r2SCAN+rVV10 run on Pr3AlN (Pm-3m) finished: first-neighbor distance r(Pr–N) = 2.51 Å, first-neighbor distance r(Pr–Al) = 3.56 Å